Relaxed structures from a DFT study of interstitial H near the interface of SiO2 on the polar faces of 4H-SiC (model 3)

They can include metastable forms and reference structures, such as a clean host or a free molecule. Learned potentials proposed many of the starting structures, and made any amorphous part.

A periodic cell (C91H9O62Si119, charge +1), relaxed in r2SCAN:
281
Lattice="11.0972 0 0 -0.4268 11.089 0 -0.2774 0.1456 26.3739" pbc="T T T"
C 4.123 4.494 0.594
C 3.274 7.482 0.588
C 0.036 0.051 0.735
C 8.03 0.786 0.659
C 5.028 1.523 0.686
C 1.957 2.182 0.738
C 10.127 3.01 0.715
C 7.133 3.761 0.667
C 1.153 5.219 0.732
C 6.31 6.706 0.748
C 5.507 9.643 0.667
C 9.296 5.964 0.783
C 0.331 8.171 0.779
C 8.507 8.982 0.808
C 2.413 10.408 0.83
Si 3.714 2.75 1.217
Si 9.769 1.26 1.257
Si 6.736 2.024 1.293
Si 0.724 3.495 1.318
Si 8.847 4.239 1.305
Si 5.848 4.978 1.288
Si 2.865 5.736 1.251
Si 8.028 7.202 1.325
Si 5.012 7.939 1.288
Si 4.188 10.882 1.265
Si -0.106 6.454 1.352
Si 2.027 8.656 1.361
Si 10.227 9.445 1.389
Si 7.171 10.183 1.356
Si 1.622 0.542 1.604
C 9.727 1.273 3.189
C 6.725 2.018 3.188
C 3.72 2.757 3.153
C 0.745 3.495 3.217
C 8.853 4.233 3.204
C 5.858 4.978 3.184
C 2.883 5.726 3.169
C -0.099 6.457 3.241
C 8.015 7.214 3.216
C 5.009 7.939 3.19
C 7.163 10.162 3.231
C 4.167 10.885 3.186
C 2.037 8.664 3.252
C 10.174 9.424 3.271
C 1.612 0.541 3.397
Si 6.298 0.296 3.835
Si 8.437 2.506 3.822
Si 5.436 3.252 3.802
Si 2.456 3.997 3.81
Si 10.562 4.733 3.843
Si 7.577 5.473 3.819
Si 4.582 6.212 3.814
Si 6.724 8.431 3.832
Si 3.741 9.168 3.844
Si 3.341 1.043 3.867
Si 0.308 1.789 3.889
Si 1.609 6.941 3.854
Si 9.723 7.695 3.861
Si 0.763 9.885 3.928
Si 8.877 10.651 3.858
C 6.298 0.291 5.735
C 8.434 2.509 5.729
C 5.441 3.252 5.709
C 2.46 3.996 5.725
C 10.57 4.736 5.744
C 7.58 5.473 5.722
C 4.586 6.214 5.721
C 6.724 8.426 5.731
C 3.738 9.171 5.746
C 3.326 1.038 5.76
C 0.317 1.782 5.775
C 1.609 6.948 5.757
C 9.716 7.694 5.758
C 0.756 9.9 5.806
C 8.866 10.646 5.757
Si 6.721 2.018 6.341
Si 3.74 2.763 6.346
Si 8.862 4.239 6.346
Si 5.871 4.979 6.325
Si 5.019 7.937 6.347
Si 1.608 0.55 6.393
Si 9.71 1.282 6.375
Si 0.753 3.505 6.363
Si 2.886 5.717 6.351
Si -0.103 6.464 6.367
Si 8.007 7.198 6.355
Si 2.036 8.673 6.386
Si 10.139 9.414 6.4
Si 7.155 10.147 6.36
Si 4.17 10.891 6.373
C 6.717 2.016 8.232
C 3.73 2.756 8.236
C 8.872 4.245 8.237
C 5.874 4.982 8.218
C 8.011 7.2 8.247
C 5.02 7.937 8.242
C 1.602 0.552 8.296
C 9.713 1.278 8.258
C 0.756 3.5 8.261
C 2.883 5.721 8.28
C -0.102 6.477 8.265
C 2.025 8.682 8.282
C 10.142 9.416 8.298
C 7.155 10.139 8.255
C 4.159 10.888 8.265
Si 7.161 3.746 8.834
Si 4.183 4.456 8.826
Si 10.984 0.054 8.929
Si 8.005 0.78 8.86
Si 5.002 1.529 8.874
Si 2.037 2.276 8.915
Si 10.142 2.997 8.877
Si 1.139 5.223 8.856
Si 9.291 5.976 8.88
Si 6.309 6.71 8.859
Si 3.317 7.48 8.857
Si 0.323 8.196 8.938
Si 8.439 8.914 8.917
Si 5.446 9.661 8.883
Si 2.453 10.404 8.918
C 7.994 0.771 10.733
C 7.16 3.754 10.702
C 4.168 4.46 10.741
C 6.312 6.711 10.743
C 10.975 0.062 10.842
C 4.981 1.536 10.767
C 2.039 2.284 10.835
C 10.152 2.995 10.765
C 1.15 5.232 10.786
C 9.317 5.982 10.773
C 3.306 7.468 10.791
C 8.446 8.903 10.835
C 5.435 9.648 10.774
C 2.446 10.397 10.822
C 0.33 8.208 10.867
Si 2.888 5.718 10.95
Si 6.714 2.02 11.29
Si 8.88 4.246 11.325
Si 5.884 4.987 11.312
Si 9.658 1.291 11.429
Si 0.743 3.499 11.441
Si 8.018 7.16 11.443
Si 5.035 7.919 11.4
Si 7.148 10.141 11.392
Si 4.161 10.888 11.407
Si 1.595 0.551 11.451
Si 3.741 2.766 11.495
Si -0.097 6.491 11.479
Si 2.028 8.694 11.511
Si 10.135 9.438 11.52
H 2.589 5.524 12.777
C 6.703 2 13.099
C 8.9 4.258 13.15
C 5.827 4.979 13.125
C 1.591 0.584 13.334
C 9.598 1.301 13.345
C 0.717 3.524 13.335
C 5.009 7.877 13.273
C 7.127 10.116 13.264
C 4.175 10.882 13.294
C -0.071 6.488 13.396
C 8.005 7.11 13.371
C 3.771 2.782 13.492
C 2.069 8.705 13.454
C 10.136 9.459 13.482
Si 6.311 0.337 13.784
Si 0.218 1.785 13.859
Si 8.273 2.653 13.869
Si 5.638 3.294 13.911
Si 10.506 4.762 13.92
Si 7.52 5.263 13.894
C 2.84 5.667 13.858
Si 4.669 6.147 13.944
Si 6.728 8.366 13.858
Si 3.34 1.011 13.953
Si 9.69 7.685 14.026
Si 3.843 9.16 13.986
Si 8.762 10.668 14.008
Si 0.783 9.989 14.08
Si 2.362 3.847 14.215
Si 1.574 7.04 14.181
C 7.154 3.729 15.118
O 6.431 0.571 15.396
O 0.027 1.808 15.466
O 5.062 5.982 15.518
H 9.673 7.648 15.506
O 6.699 8.305 15.482
O 3.37 0.829 15.577
O 10.245 4.842 15.551
O 4.208 9.129 15.617
O 8.442 10.701 15.638
O 0.98 10.214 15.72
O 1.997 3.505 15.801
O 1.539 7.319 15.798
H 7.16 3.731 16.204
Si 5.546 8.778 16.523
Si 7.099 11.134 16.468
Si 2.359 0.115 16.627
Si 0.905 2.541 16.601
Si 4.764 6.091 17.099
Si 10.509 4.843 17.152
O 3.196 5.923 17.328
Si 1.823 6.741 17.291
O 6.285 9.991 17.299
O 1.594 1.333 17.399
O 7.901 1.236 17.47
O -0.136 3.335 17.545
O 0.674 5.702 17.599
O 5.231 7.578 17.556
O 2.71 10.476 17.823
O 5.499 4.899 17.869
O 9.326 5.525 18.021
O 1.83 7.774 18.523
Si 7.597 1.677 18.978
O 7.031 3.188 19.032
Si 5.714 4.098 19.256
Si 2.573 10.505 19.444
Si 9.604 6.261 19.469
O 10.485 7.639 19.451
O 4.455 3.155 19.635
O 6.529 0.678 19.694
O 8.993 1.615 19.793
Si 0.882 8.201 19.782
O 3.83 9.599 19.931
O 1.147 9.81 19.858
O 8.147 6.649 20.024
O 3.059 0.92 20.059
O 10.399 5.148 20.357
O 5.964 5.186 20.421
O 5.855 7.843 20.536
Si 3.838 2.16 20.77
Si 6.755 6.536 20.829
Si 4.763 8.918 21.063
O 1.3 7.62 21.241
Si 6.275 0.585 21.308
Si 9.046 1.687 21.402
O 5.018 1.524 21.68
O 2.914 3.035 21.758
Si 10.348 4.483 21.831
O 5.579 10.143 21.763
O 9.395 3.184 21.858
O 10.128 0.654 22
O 7.6 1.218 21.993
O 2.777 5.692 22.101
O 3.782 8.126 22.065
Si 2.444 7.265 22.331
O 0.687 4.122 22.449
O 7.111 6.4 22.405
Si 2.288 4.24 22.628
O 9.655 5.575 22.778
O 8.739 9.629 23.25
Si 8.271 5.999 23.447
Si 9.503 11.049 23.438
O 1.999 7.582 23.893
O -0.124 11.008 24.105
O 2.709 4.179 24.209
O 8.678 7.276 24.333
Si 8.059 8.737 24.418
O 9.035 0.828 24.46
O 7.796 4.897 24.501
O 6.452 8.609 24.519
O 5.29 4.143 24.597
O 7.135 2.423 24.657
O 3.958 9.108 24.685
O 5.961 11.097 24.656
O 4.081 6.406 24.756
Si 3.921 4.821 25.097
Si 3.169 7.728 25.057
Si 7.594 0.986 25.177
Si 6.765 3.874 25.185
Si 5.386 9.669 25.181
Si 0.824 0.387 25.549
O 1.363 1.962 25.693
O 8.536 9.448 25.785
O 1.746 10.542 25.78
H 4.758 1.652 25.96
H 9.883 3.18 25.99
H 0.823 5.36 26.007
H 6.049 6.852 26.027
H 9.057 6.125 26.069
H 0.055 8.327 26.055

A periodic cell (C91H9O62Si119, charge +1), relaxed in r2SCAN:
281
Lattice="11.0972 0 0 -0.4268 11.089 0 -0.2774 0.1456 26.3739" pbc="T T T"
C 4.123 4.498 0.592
C 3.275 7.487 0.587
C 0.037 0.054 0.736
C 8.031 0.79 0.659
C 5.028 1.527 0.685
C 1.957 2.186 0.738
C 10.127 3.014 0.715
C 7.134 3.766 0.664
C 1.153 5.223 0.731
C 6.311 6.711 0.748
C 5.509 9.647 0.665
C 9.296 5.969 0.781
C 0.332 8.175 0.779
C 8.509 8.986 0.809
C 2.415 10.412 0.831
Si 3.714 2.753 1.218
Si 9.77 1.265 1.258
Si 6.736 2.029 1.293
Si 0.724 3.5 1.319
Si 8.847 4.244 1.306
Si 5.849 4.983 1.289
Si 2.865 5.74 1.252
Si 8.028 7.206 1.328
Si 5.013 7.944 1.29
Si 4.188 10.886 1.267
Si -0.106 6.459 1.352
Si 2.027 8.66 1.363
Si 10.228 9.448 1.391
Si 7.173 10.187 1.355
Si 1.623 0.546 1.607
C 9.726 1.277 3.188
C 6.723 2.023 3.186
C 3.719 2.762 3.152
C 0.743 3.5 3.216
C 8.851 4.238 3.204
C 5.856 4.982 3.182
C 2.881 5.731 3.167
C -0.1 6.461 3.24
C 8.013 7.218 3.218
C 5.007 7.943 3.189
C 7.162 10.165 3.23
C 4.166 10.889 3.187
C 2.036 8.667 3.252
C 10.173 9.427 3.272
C 1.611 0.545 3.399
Si 6.297 0.299 3.833
Si 8.436 2.51 3.82
Si 5.433 3.257 3.803
Si 2.454 4.002 3.812
Si 10.562 4.737 3.844
Si 7.573 5.476 3.821
Si 4.58 6.217 3.816
Si 6.72 8.434 3.834
Si 3.739 9.171 3.846
Si 3.341 1.049 3.87
Si 0.307 1.795 3.891
Si 1.606 6.945 3.857
Si 9.723 7.697 3.864
Si 0.763 9.888 3.931
Si 8.876 10.654 3.858
C 6.296 0.294 5.731
C 8.432 2.511 5.724
C 5.437 3.257 5.708
C 2.457 4.002 5.722
C 10.567 4.741 5.745
C 7.573 5.476 5.723
C 4.581 6.218 5.718
C 6.717 8.429 5.733
C 3.734 9.175 5.747
C 3.324 1.046 5.762
C 0.315 1.789 5.777
C 1.606 6.952 5.756
C 9.715 7.696 5.761
C 0.756 9.903 5.81
C 8.864 10.648 5.756
Si 6.719 2.022 6.333
Si 8.858 4.243 6.34
Si 5.86 4.985 6.332
Si 1.605 0.555 6.391
Si 9.708 1.285 6.37
Si 3.736 2.776 6.354
Si 0.752 3.516 6.37
Si 2.882 5.723 6.359
Si -0.101 6.465 6.375
Si 8.002 7.201 6.353
Si 5.009 7.938 6.356
Si 2.036 8.671 6.396
Si 10.138 9.416 6.4
Si 7.152 10.15 6.357
Si 4.167 10.895 6.369
C 6.714 2.017 8.221
C 3.725 2.775 8.243
C 8.863 4.246 8.228
C 5.854 4.987 8.225
C 8.005 7.204 8.243
C 1.597 0.556 8.293
C 9.71 1.279 8.253
C 0.755 3.515 8.268
C 2.876 5.728 8.26
C -0.098 6.475 8.277
C 5.004 7.936 8.253
C 2.028 8.677 8.295
C 10.139 9.419 8.3
C 7.151 10.141 8.253
C 4.156 10.893 8.259
Si 7.144 3.751 8.815
Si 10.982 0.058 8.923
Si 8.002 0.783 8.854
Si 4.996 1.54 8.855
Si 2.032 2.284 8.908
Si 10.139 3.002 8.862
Si 4.144 4.492 8.873
Si 1.175 5.239 8.899
Si 9.286 5.977 8.863
Si 6.299 6.713 8.854
Si 3.302 7.443 8.906
Si 0.323 8.197 8.934
Si 8.436 8.916 8.911
Si 5.439 9.66 8.874
Si 2.45 10.407 8.906
C 7.995 0.771 10.735
C 4.982 1.543 10.742
C 10.138 2.992 10.748
C 7.141 3.751 10.679
C 6.304 6.716 10.741
C 10.973 0.063 10.844
C 2.032 2.291 10.825
C 4.131 4.497 10.779
C 1.171 5.244 10.816
C 9.295 5.977 10.755
C 3.293 7.444 10.829
C 8.445 8.904 10.834
C 5.435 9.655 10.768
C 2.444 10.413 10.811
C 0.329 8.207 10.875
Si 6.708 2.021 11.271
Si 8.853 4.234 11.282
Si 5.865 4.985 11.289
Si 1.591 0.565 11.438
Si 9.658 1.293 11.427
Si 0.727 3.515 11.406
Si -0.11 6.468 11.42
Si 8.006 7.16 11.426
Si 5.019 7.926 11.383
Si 7.147 10.141 11.386
Si 4.165 10.905 11.373
Si 3.747 2.784 11.453
Si 2.867 5.72 11.454
Si 2.046 8.705 11.471
Si 10.137 9.437 11.513
C 6.692 1.998 13.083
C 8.835 4.212 13.099
C 5.855 4.977 13.109
C 1.591 0.601 13.331
C 0.692 3.535 13.296
C -0.294 6.411 13.328
C 5.02 7.896 13.273
C 7.134 10.115 13.268
C 4.194 10.929 13.258
C 9.605 1.305 13.367
C 3.773 2.799 13.437
C 7.988 7.108 13.359
C 2.11 8.796 13.427
C 2.901 5.695 13.45
C 10.147 9.455 13.488
Si 6.326 0.349 13.777
Si 3.346 1.044 13.918
Si 0.229 1.808 13.867
Si 8.244 2.634 13.862
Si 5.629 3.297 13.888
Si 10.401 4.667 13.872
Si 7.518 5.251 13.884
Si 4.694 6.134 13.874
Si 6.73 8.363 13.856
Si 2.38 3.924 14.047
H 0.616 6.382 13.969
Si 9.639 7.7 14.033
Si 3.916 9.246 13.959
Si 8.772 10.666 14.009
Si 0.783 10.021 14.09
Si 2.125 7.175 14.189
C 7.139 3.72 15.111
O 6.458 0.566 15.393
O 3.414 0.846 15.538
O 0.1 1.923 15.483
O 10.109 4.74 15.496
O 4.856 5.914 15.488
H 9.685 7.632 15.512
O 6.697 8.232 15.482
O 4.276 9.237 15.581
O 8.461 10.673 15.642
O 2.09 3.659 15.673
O 0.992 10.261 15.73
O 2.159 7.384 15.778
H 7.142 3.711 16.196
Si 1.055 2.689 16.54
Si 5.552 8.758 16.505
Si 7.117 11.111 16.466
Si 2.396 0.179 16.608
Si 10.531 4.941 17.047
Si 4.718 6.018 17.094
O 0.555 6.068 17.113
O 1.723 1.471 17.348
Si 1.956 6.761 17.29
O 6.317 9.949 17.291
O 7.921 1.212 17.466
O 0.131 3.563 17.537
O 3.187 5.762 17.536
O 5.133 7.544 17.489
O 5.574 4.876 17.814
O 2.711 10.51 17.808
O 9.387 5.524 18.023
O 1.889 7.74 18.554
Si 7.623 1.661 18.973
O 7.07 3.178 19.027
Si 5.753 4.093 19.224
O 10.525 7.64 19.429
Si 2.595 10.523 19.43
Si 9.635 6.269 19.469
O 4.488 3.159 19.605
O 6.546 0.671 19.685
O 9.021 1.593 19.782
Si 0.913 8.205 19.784
O 1.171 9.814 19.831
O 3.851 9.611 19.91
O 3.077 0.934 20.049
O 8.174 6.66 20.007
O 5.987 5.202 20.37
O 10.441 5.168 20.357
O 5.876 7.855 20.513
Si 3.862 2.177 20.751
Si 6.775 6.545 20.806
Si 4.78 8.925 21.048
O 1.31 7.641 21.25
Si 6.292 0.591 21.301
Si 9.068 1.683 21.393
O 5.038 1.538 21.663
O 2.939 3.059 21.732
O 9.416 3.187 21.825
Si 10.369 4.485 21.826
O 5.589 10.15 21.754
O 10.144 0.654 22.003
O 7.617 1.226 21.979
O 3.798 8.132 22.046
O 2.785 5.704 22.092
Si 2.46 7.276 22.333
O 0.704 4.12 22.443
O 7.123 6.394 22.38
Si 2.306 4.248 22.62
O 9.66 5.569 22.77
O 8.741 9.634 23.248
Si 8.275 5.998 23.436
Si 9.508 11.051 23.442
O 2.011 7.594 23.888
O -0.12 11.007 24.109
O 2.722 4.181 24.199
O 8.681 7.279 24.314
Si 8.063 8.739 24.416
O 9.037 0.833 24.457
O 7.794 4.901 24.491
O 6.456 8.612 24.515
O 5.293 4.146 24.594
O 7.14 2.427 24.652
O 3.964 9.112 24.681
O 5.968 11.099 24.652
O 4.083 6.41 24.753
Si 3.927 4.825 25.099
Si 3.175 7.734 25.061
Si 7.597 0.991 25.178
Si 6.768 3.878 25.185
Si 5.391 9.673 25.183
Si 0.826 0.39 25.554
O 1.364 1.966 25.692
O 8.541 9.444 25.784
O 1.749 10.546 25.78
H 4.757 1.654 25.959
H 9.883 3.184 25.99
H 0.822 5.364 26.006
H 6.051 6.858 26.027
H 9.055 6.129 26.067
H 0.056 8.333 26.055

A periodic cell (C91H9O62Si119, net moment 1 μB), relaxed in r2SCAN:
281
Lattice="11.0972 0 0 -0.4268 11.089 0 -0.2774 0.1456 26.3739" pbc="T T T"
C 4.125 4.498 0.592
C 3.28 7.486 0.584
C 0.041 0.054 0.732
C 8.035 0.79 0.656
C 5.032 1.526 0.682
C 1.961 2.185 0.735
C 10.132 3.014 0.711
C 7.136 3.765 0.663
C 1.157 5.223 0.728
C 6.315 6.711 0.745
C 5.513 9.647 0.663
C 9.301 5.968 0.776
C 0.337 8.174 0.776
C 8.513 8.985 0.804
C 2.418 10.411 0.826
Si 3.718 2.753 1.219
Si 9.775 1.265 1.259
Si 6.74 2.028 1.294
Si 0.728 3.499 1.319
Si 8.851 4.244 1.304
Si 5.852 4.983 1.29
Si 2.868 5.74 1.253
Si 8.033 7.206 1.327
Si 5.018 7.943 1.29
Si 4.192 10.885 1.266
Si -0.102 6.458 1.352
Si 2.031 8.659 1.361
Si 10.233 9.447 1.391
Si 7.178 10.186 1.355
Si 1.627 0.545 1.604
C 3.724 2.76 3.148
C 9.732 1.276 3.185
C 6.729 2.021 3.183
C 0.749 3.499 3.212
C 8.857 4.237 3.198
C 5.861 4.981 3.179
C 2.886 5.73 3.164
C -0.095 6.46 3.236
C 8.019 7.217 3.213
C 5.013 7.942 3.185
C 2.041 8.666 3.248
C 7.168 10.164 3.226
C 4.171 10.887 3.182
C 10.179 9.426 3.268
C 1.616 0.543 3.394
Si 6.303 0.298 3.834
Si 8.442 2.509 3.821
Si 5.439 3.255 3.803
Si 2.46 4.001 3.813
Si 10.568 4.737 3.845
Si 7.58 5.476 3.82
Si 4.586 6.215 3.817
Si 6.726 8.432 3.835
Si 3.745 9.168 3.847
Si 3.346 1.047 3.869
Si 0.313 1.793 3.891
Si 1.612 6.944 3.858
Si 9.728 7.696 3.865
Si 0.769 9.886 3.932
Si 8.882 10.653 3.859
C 6.302 0.293 5.728
C 8.44 2.512 5.721
C 5.445 3.254 5.703
C 2.464 3.999 5.718
C 10.575 4.74 5.741
C 7.582 5.475 5.716
C 4.589 6.215 5.714
C 6.723 8.427 5.73
C 3.741 9.171 5.743
C 3.331 1.042 5.755
C 0.323 1.787 5.772
C 1.613 6.95 5.752
C 9.722 7.695 5.757
C 0.762 9.9 5.806
C 8.871 10.647 5.753
Si 6.726 2.021 6.336
Si 8.867 4.244 6.345
Si 5.871 4.982 6.331
Si 1.613 0.552 6.394
Si 9.715 1.285 6.373
Si 3.744 2.769 6.351
Si 0.76 3.514 6.373
Si 2.89 5.719 6.363
Si -0.094 6.465 6.379
Si 8.01 7.199 6.356
Si 5.015 7.934 6.359
Si 2.042 8.669 6.401
Si 10.145 9.415 6.403
Si 7.157 10.148 6.359
Si 4.172 10.892 6.371
C 9.717 1.281 8.249
C 6.724 2.017 8.219
C 3.736 2.764 8.23
C 8.876 4.249 8.228
C 5.871 4.983 8.214
C 8.014 7.201 8.241
C 5.009 7.931 8.248
C 7.155 10.14 8.247
C 1.606 0.554 8.288
C 0.764 3.514 8.264
C 2.886 5.72 8.255
C -0.089 6.476 8.271
C 2.034 8.674 8.292
C 10.145 9.42 8.296
C 4.161 10.887 8.254
Si 7.161 3.751 8.823
Si 10.989 0.06 8.923
Si 8.01 0.781 8.854
Si 5.007 1.531 8.858
Si 2.043 2.283 8.909
Si 10.149 3.004 8.868
Si 4.165 4.478 8.859
Si 1.18 5.24 8.905
Si 9.302 5.981 8.878
Si 6.307 6.71 8.856
Si 3.305 7.437 8.915
Si 0.329 8.196 8.944
Si 8.44 8.915 8.91
Si 5.443 9.653 8.876
Si 2.455 10.401 8.914
C 8.003 0.769 10.728
C 4.999 1.525 10.741
C 10.15 2.997 10.749
C 7.17 3.752 10.687
C 4.169 4.465 10.738
C 6.31 6.712 10.733
C 10.979 0.073 10.834
C 2.045 2.292 10.818
C 1.178 5.247 10.809
C 9.321 5.99 10.767
C 3.29 7.426 10.83
C 8.444 8.908 10.821
C 5.435 9.644 10.761
C 2.446 10.405 10.812
C 0.327 8.217 10.871
Si 6.723 2.02 11.276
Si 8.884 4.252 11.307
Si 5.882 4.979 11.291
Si 1.598 0.568 11.441
Si 9.665 1.3 11.425
Si 3.769 2.767 11.449
Si 0.739 3.523 11.41
Si 2.904 5.666 11.417
Si 8.013 7.163 11.425
Si 5.012 7.914 11.387
Si 7.144 10.138 11.381
Si 4.165 10.886 11.384
Si -0.08 6.49 11.48
Si 2.037 8.696 11.505
Si 10.129 9.451 11.507
C 6.719 2.001 13.086
C 8.912 4.268 13.13
C 5.878 4.979 13.108
C 1.584 0.634 13.327
C 0.706 3.545 13.293
C 2.994 5.524 13.322
C 7.988 7.125 13.343
C 4.998 7.88 13.267
C 7.115 10.119 13.257
C 4.183 10.882 13.265
C 9.605 1.322 13.358
C 3.808 2.752 13.427
C -0.115 6.521 13.418
C 2.061 8.814 13.434
C 10.105 9.501 13.453
H 2.255 6.278 13.564
Si 6.308 0.342 13.767
Si 6.709 8.361 13.839
Si 3.358 1.016 13.91
Si 0.225 1.834 13.856
Si 8.281 2.668 13.856
Si 5.652 3.299 13.881
Si 10.509 4.78 13.899
Si 7.541 5.272 13.874
Si 4.662 6.123 13.855
Si 2.413 3.873 14.012
Si 9.642 7.731 14.033
Si 3.837 9.172 13.969
Si 8.746 10.687 13.986
Si 0.744 10.061 14.085
Si 1.129 7.563 14.412
C 7.162 3.736 15.105
O 6.424 0.561 15.386
O 3.43 0.849 15.537
O 0.093 1.927 15.475
O 10.182 4.816 15.527
O 4.821 5.915 15.476
H 9.55 7.689 15.514
O 6.68 8.244 15.466
O 4.22 9.177 15.595
O 8.436 10.69 15.625
O 2.09 3.659 15.656
O 0.965 10.328 15.732
O 2.002 7.261 15.77
H 7.174 3.726 16.19
Si 7.088 11.106 16.448
Si 1.048 2.698 16.523
Si 5.528 8.746 16.491
Si 2.397 0.209 16.602
Si 10.52 4.925 17.1
Si 4.705 6.02 17.075
O 1.739 1.504 17.348
Si 1.927 6.758 17.316
O 6.288 9.946 17.278
O 0.548 6.004 17.398
O 7.888 1.205 17.459
O 0.087 3.514 17.537
O 5.165 7.528 17.494
O 3.188 5.798 17.564
O 5.555 4.861 17.792
O 2.7 10.534 17.813
O 9.332 5.501 18.043
O 1.897 7.798 18.549
Si 7.602 1.657 18.961
O 7.057 3.175 19.032
Si 5.744 4.102 19.206
O 10.515 7.66 19.435
Si 2.581 10.539 19.429
Si 9.63 6.283 19.46
O 4.48 3.175 19.615
O 6.527 0.673 19.688
O 9.004 1.579 19.771
Si 0.909 8.226 19.775
O 1.158 9.838 19.849
O 3.838 9.63 19.919
O 8.179 6.689 20.023
O 3.069 0.948 20.061
O 5.987 5.22 20.346
O 10.438 5.189 20.362
O 5.87 7.872 20.514
Si 3.857 2.189 20.754
Si 6.77 6.56 20.794
Si 4.769 8.938 21.045
O 1.305 7.656 21.246
Si 6.281 0.599 21.303
Si 9.06 1.68 21.377
O 5.034 1.553 21.671
O 2.933 3.066 21.742
O 9.416 3.184 21.802
Si 10.359 4.489 21.817
O 5.576 10.16 21.763
O 10.14 0.658 21.996
O 7.613 1.226 21.978
O 3.795 8.137 22.046
O 2.773 5.711 22.091
Si 2.453 7.285 22.325
O 0.693 4.126 22.445
O 7.104 6.396 22.374
Si 2.295 4.258 22.62
O 9.64 5.552 22.776
O 8.745 9.638 23.244
Si 8.256 6.001 23.428
Si 9.51 11.056 23.436
O 2.013 7.596 23.887
O -0.118 11.015 24.103
O 2.709 4.193 24.201
O 8.679 7.282 24.299
Si 8.066 8.743 24.411
O 9.04 0.833 24.455
O 7.764 4.92 24.495
O 6.459 8.619 24.51
O 7.154 2.433 24.649
O 5.279 4.124 24.597
O 4.088 6.407 24.75
O 3.969 9.111 24.679
O 5.968 11.105 24.653
Si 3.922 4.824 25.099
Si 3.18 7.733 25.058
Si 7.601 0.994 25.178
Si 6.759 3.877 25.186
Si 5.394 9.676 25.181
Si 0.829 0.391 25.551
O 1.368 1.966 25.688
O 8.548 9.443 25.779
O 1.753 10.546 25.774
H 4.761 1.654 25.957
H 9.888 3.182 25.986
H 0.827 5.364 26.003
H 6.055 6.857 26.023
H 9.06 6.129 26.061
H 0.059 8.332 26.052
